Computed values

ZnMgSr2 (P4/mmm)
functional: r²SCAN
bulk modulus: 24 GPa